First-principles data

Crystal  Symmetry  System  Method  Remark  Result
pair of neutral Ir and Pb atoms in vacuum  -  lowest electronic state found, relative to the separate atoms  scalar-relativistic LDA  not checked against measurements; lacks spin-orbit coupling, which matters here  interaction energy (2 Å apart) -1.670 eV; interaction energy (2.2 Å apart) -4.553 eV; interaction energy (2.4 Å apart) -5.259 eV
diamond cubic Si  Fd-3m  Ir on Si's site, charge +1, no free-carrier scattering, 1e20 defects/cm³  r2SCAN + T-matrix and Boltzmann transport  this method missed its lab check on dopants that give free carriers  lattice thermal conductivity at 300 K (free paths limited by boundaries to 20 nm) 13.2 W/(m K); lattice thermal conductivity at 300 K (free paths limited by boundaries to 100 nm) 24.7 W/(m K); lattice thermal conductivity at 300 K (free paths limited by boundaries to 1000 nm) 34.9 W/(m K)
D022 Al3Ti(112) / 7 atomic planes of Ta-terminated rock-salt TaN(111) / D022 Al3Ti(112) junction  -  listed from the bottom up, matched at 3:10:3 surface cells, strained by up to 1.5%, each crystal's close-packed rows turned from the last one's by 28° then 28°, the two leads aligned  PBEsol + Landauer transport  the same calculation in r2SCAN missed its lab check on sharp joins of pure metals; an idealized interface  specific resistance 3.08 fΩ m²; mean electron reflection probability 61.0 %; Landauer conductance per area 0.1980 ×10¹⁵ S/m²
NO adsorbate on the Al/Rh-terminated RhAl(110) facet  -  -  optB88-vdW//rev-vdW-DF2  the same calculation in rev-vdW-DF2 missed its lab check  adsorption energy (negative if bound) -1.64 eV; formation energy (against NH3(g), H2O(g) and H2(g)) 2.46 eV
N on O's site with added F near the interface of amorphous SiO$_{2}$ on amorphous InGaZnO$_{4}$ (model 2)  -  6.4 Å into the amorphous InGaZnO4 from interface 1  HISS  one site in one model; a metastable level in HSE06; the glass itself may hold the carrier; includes a wider rearrangement of the stack; the same calculation in HSE06 missed its lab check  transition level above valence band of amorphous InGaZnO4 (+1/0) 2.63 eV
non-crystalline SiO$_{2}$ with 4.1 surface OH per nm²  -  reaction O-SiH2(NEt2)* → O-SiH2(NHEt)* + CH2=CH2 (alkene elimination; following O-H* + SiH2(NEt2)2 → O-SiH2(NEt2)* + HNEt2; the grafted Si is bonded to one O of the surface), 1.45 nm² cell  RPBE//r2SCAN+rVV10  not checked against measurements; one patch of a glass that a learned potential made  activation barrier 1.70 eV; reverse barrier (from the adsorbed products) 1.11 eV
zinc-blende GaP  -  Si-for-P substitution, charge -1, no free-carrier scattering, 1e20 defects/cm³, 300 K, relaxation-time approximation  r2SCAN + T-matrix and Boltzmann transport  this method missed its lab check on dopants that give free carriers; the defect's scattering is probably a little low  phonon frequency (below which 50% of the heat is carried) 2.0 THz; phonon mean free path (below which 50% of the heat is carried) 800 nm
gas-phase reaction ZrCl → Zr + Cl  -  -  PBE0-D3(BJ)  not checked against measurements; spin-orbit coupling is treated only roughly; a ground state's spin is unsure  bond dissociation enthalpy at 298 K 487.9 kJ/mol; reaction entropy at 298 K and 1 bar 92 J/(mol K)
reaction Pt(CH$_{3}$)(CO)$_{2}$* → Pt(CH$_{3}$)(CO)* + CO* on Si-terminated PtSi(011) (axes b < a < c)  -  -  RPBE//rev-vdW-DF2  -  activation barrier from the adsorbed reactant 0.33 eV
wurtzite GaN  P63mc  S on N's site  r2SCAN meta-GGA  -  distance from the S atom to its nearest neighbour, Ga (charge +1) 2.23 Å; displacement of the S atom from the lattice site (charge +1) 0.04 Å
Mo  Im-3m  foreign In atom on the (110) crystal face, unreconstructed, with the step along [1-11], on the vicinal (5 4 -1) surface with terraces 11.5 Å wide, one In per 8.1 Å of step, with In as an adatom on the terrace  GGA-PBEsol  converged only to about 0.04 eV  change in the work function from the clean surface's -0.17 eV
gaseous BiPh3  -  name: triphenylbismuth  r2SCAN-D4//ωB97X-D3(BJ)  not checked against measurements  vertical ionization energy 7.64 eV; adiabatic ionization energy 7.39 eV